According to ωB97X-D3(BJ), an intermediate of the gas-phase ligand exchange Rh(CH3)2Cl + Al(CH3)3 → Rh(CH3)3 + Al(CH3)2Cl (singlet, with both the old and the new bonds) has a Rh–Cl distance (bond broken in the reaction) of 2.60 Å, a Mayer bond order of the Rh–Cl bond broken in the reaction of 0.35, an Al–C distance (bond broken in the reaction) of 2.31 Å, a Mayer bond order of the Al–C bond broken in the reaction of 0.30, a rhodium–carbon distance for the bond that the reaction forms of 2.05 Å and a Mayer bond order of the Rh–C bond formed in the reaction of 0.89.
According to ωB97X-D3(BJ), RhCl3 + Si2Cl6 → Rh(SiCl3)Cl2 + SiCl4 (silylation, gas phase) (remark: a ground state's spin is unsure) has a length of the reacting Rh–Cl bond in the first reactant of 2.16 Å, a Mayer bond index for the Rh-Cl bond that reacts in the first reactant of 1.09 and a Hirshfeld partial charge on the Rh atom of the first reactant of 0.47 e.
At the ωB97X-D3(BJ) level, an intermediate in the insertion reaction RhCl3 + GeH2 → Rh(GeH2Cl)Cl2 in the gas phase (total spin 0, having both the existing and the new bonds) shows a Rh–Cl distance (bond broken in the reaction) of 2.52 Å, a Mayer bond order of the Rh–Cl bond broken in the reaction of 0.46, a rhodium–germanium distance for the bond that the reaction forms of 2.27 Å, a Mayer bond order of the Rh–Ge bond formed in the reaction of 0.97, a germanium–chlorine distance for the bond that the reaction forms of 2.23 Å and a Mayer bond order of the Ge–Cl bond formed in the reaction of 0.76.